Simulation summary

α-quartz SiO2 (space group P3221), C on O's site next to C on O's site
functional: HSE06 hybrid DFT
remark: the host may rearrange around C_O–C_O(+2); shallow levels aren't counted
highest stable charge: 2 e

chalcopyrite-type CuPN2, neutral copper vacancy defect (v_Cu), Cu-rich
functional: r2SCAN meta-GGA
unrelaxed formation energy: -0.08 eV
change of net moment: 0.9 μB